{"compound": "CoSbSe", "space_group": "No. 10", "method": "DFT (LDA)", "magnetic moment per atom [Bohr magnetons per atom]": 0.00}
{"compound": "Ba₃SnN", "space_group": "No. 74", "method": "DFT-r2SCAN", "magnetic moment per atom [Bohr magnetons per atom]": 0.03}
{"compound": "Ba₃VO₅", "space_group": "No. 140", "method": "r2SCAN+U", "remark": "the magnetic order is undecided", "magnetic moment per atom [Bohr magnetons per atom]": 0.00}
{"compound": "KCu₂VS₄", "space_group": "No. 40", "method": "DFT-r2SCAN", "magnetic moment per atom [Bohr magnetons per atom]": 0.00}
{"compound": "CrRh4Pt4", "space_group": "I4/mmm", "method": "DFT-r2SCAN", "magnetic moment per atom [Bohr magnetons per atom]": 0.04}
{"compound": "Hf₂Ta₂NbC₅", "space_group": "No. 160", "method": "DFT-r2SCAN", "magnetic moment per atom [Bohr magnetons per atom]": 0.00}
{"compound": "Sr₂GaSbO₆", "space_group": "No. 12", "method": "r2SCAN+rVV10", "magnetic moment per atom [Bohr magnetons per atom]": 0.00}
{"compound": "La₃InTe₆", "space_group": "No. 36", "method": "DFT-r2SCAN", "magnetic moment per atom [Bohr magnetons per atom]": 0.00}
{"compound": "ordered YTe₀.₂Se₀.₈", "space_group": "No. 12", "method": "r2SCAN+rVV10", "magnetic moment per atom [Bohr magnetons per atom]": 0.00}
{"compound": "Mg₂Si₂AsP₃", "space_group": "No. 5", "method": "r2SCAN+rVV10", "magnetic moment per atom [Bohr magnetons per atom]": 0.00}
{"compound": "LuAg16Al8B7S32", "space_group": "I-4", "method": "B3LYP", "magnetic moment per atom [Bohr magnetons per atom]": 0.00}
{"compound": "Mn", "space_group": "No. 213", "method": "DFT-r2SCAN", "magnetic moment per atom [Bohr magnetons per atom]": 0.00}
{"compound": "Be₈Si₈Sb₁₅Se", "space_group": "No. 5", "method": "HSEsol", "magnetic moment per atom [Bohr magnetons per atom]": 0.00}
{"compound": "TaRu₅Si₄", "space_group": "No. 123", "method": "DFT-r2SCAN", "magnetic moment per atom [Bohr magnetons per atom]": 0.00}
{"compound": "GdRhIn₂", "space_group": "No. 63", "method": "DFT-r2SCAN", "magnetic moment per atom [Bohr magnetons per atom]": 1.86}
{"compound": "Sr₁₁Mg₂Si₁₀", "space_group": "No. 12", "method": "DFT-r2SCAN", "remark": "the magnetic order is undecided", "magnetic moment per atom [Bohr magnetons per atom]": 0.04}
{"compound": "RaPd₂P₄", "space_group": "No. 139", "method": "DFT-r2SCAN", "magnetic moment per atom [Bohr magnetons per atom]": 0.00}
{"compound": "BaIrAgH6", "space_group": "F-43m", "method": "DFT-r2SCAN", "magnetic moment per atom [Bohr magnetons per atom]": 0.00}
{"compound": "Sr₃GaN₃", "space_group": "No. 176", "method": "HSEsol", "magnetic moment per atom [Bohr magnetons per atom]": 0.00}
{"compound": "Hf7Sn8TcF48", "space_group": "Fm-3m", "method": "r2SCAN0", "remark": "the magnetic order is undecided", "magnetic moment per atom [Bohr magnetons per atom]": 0.05}
{"compound": "Ni₂Ir", "space_group": "No. 71", "method": "r2SCAN+rVV10", "magnetic moment per atom [Bohr magnetons per atom]": 0.80}
{"compound": "half-Heusler CuCdSb", "method": "DFT-r2SCAN", "magnetic moment per atom [Bohr magnetons per atom]": 0.00}
{"compound": "Ag₈Cd₃Sn₄WSe₁₂S₄", "space_group": "No. 8", "method": "r2SCAN+rVV10", "magnetic moment per atom [Bohr magnetons per atom]": 0.00}
{"compound": "NbNiOs", "space_group": "Amm2", "method": "DFT-r2SCAN", "magnetic moment per atom [Bohr magnetons per atom]": 0.00}
{"compound": "Sc₂TiO₅", "space_group": "No. 36", "method": "r2SCAN+U", "magnetic moment per atom [Bohr magnetons per atom]": 0.00}
{"compound": "Lu₅Ga₃", "space_group": "No. 193", "method": "DFT-r2SCAN", "magnetic moment per atom [Bohr magnetons per atom]": 0.00}
{"compound": "Ra₃Ga₅", "space_group": "No. 194", "method": "DFT-r2SCAN", "magnetic moment per atom [Bohr magnetons per atom]": 0.00}
{"compound": "SrIr4Ge6", "space_group": "I-42m", "method": "DFT-r2SCAN", "magnetic moment per atom [Bohr magnetons per atom]": 0.00}
{"compound": "TbCu3Te3", "space_group": "R-3", "method": "r2SCAN+rVV10", "remark": "4f moments left out", "magnetic moment per atom [Bohr magnetons per atom]": 0.00}
{"compound": "Nb₂Te", "space_group": "No. 129", "method": "optB86b-vdW", "magnetic moment per atom [Bohr magnetons per atom]": 0.00}
{"compound": "NdThCo4", "space_group": "Pmmm", "method": "DFT-r2SCAN", "remark": "4f moments left out", "magnetic moment per atom [Bohr magnetons per atom]": 0.00}
{"compound": "RbC₃O₃", "space_group": "No. 12", "method": "r2SCAN+rVV10", "magnetic moment per atom [Bohr magnetons per atom]": 0.00}